Computed values

MgMnHfS4 in Imma was studied in HSE06, where its calculated E_g^dir equals 1.28 eV and its calculated fundamental gap including spin–orbit effects equals 1.28 eV.